Calculated properties

Na2ZnS2 (I-42d)
functional: r²SCAN, on the structure from r²SCAN+rVV10
high-frequency dielectric constant calculated with r2SCAN: 4.28

cesium silver bismuth chloride double perovskite
functional: r²SCAN
enthalpy of formation: -1.59 eV per atom